Computed values

[rSCAN] Tl2InN3O6 (C2) (remark: doubtful: the cell and its end members may not have kept one structure): formation energy referenced to the P3121 phases of TlNO2 and InNO2 = -1.582 meV per atom